Computed values

## a 3-atom Al cluster on bare RuAl(110), lowest flat-lying form
GGA-PBEsol results
shortest Al-Al distance in the cluster: 3.05 Å
distance to the nearest surface Ru atom: 2.37 Å
Q_Bader of the cluster: 3.00 e
total Hirshfeld spin moment of the cluster: 0.0 μ_B
adhesion energy relative to the free cluster frozen in its supported geometry (positive = bound): 10.61 eV

## 6-atom aluminum cluster supported on β-Si₃N₄(10-10) bearing 4.5 NH₂ and 4.5 NH per square nanometre, lowest flat-lying form
r2SCAN+rVV10 results
remark: the flat form isn't level
shortest Al-Al distance in the cluster: 2.57 Å
distance to the nearest surface N atom: 2.00 Å
Q_Bader of the cluster: 0.39 e
total Hirshfeld spin moment of the cluster: 0.0 μ_B
adhesion energy relative to the free cluster frozen in its supported geometry (positive = bound): 3.36 eV